Formula	Symmetry	Theory	Result
Hf-Ga-Al compound Hf2Ga2Al	#12	r2SCAN	real dielectric function ε1(633 nm) 5.1; ε2 at 633 nm 23
YbNi4B (ytterbium nickel boride)	#191	r2SCAN	average QTAIM atomic volume of Yb 14.2 Å^3; average QTAIM atomic volume of Ni 12.6 Å^3; average QTAIM atomic volume of B 7.6 Å^3
Y2Cr4Ga3N3 (yttrium chromium gallium nitride)	#15	r2SCAN	hole effective mass along the b axis 1.1 m_e; hole effective mass at 14° from the a axis 1.7 m_e; mh* (14° from c*) 3.5 m_e
Ca-Zn-Ga-Al compound CaZnGa2Al	#119	r2SCAN	volume 19.1 Å³/atom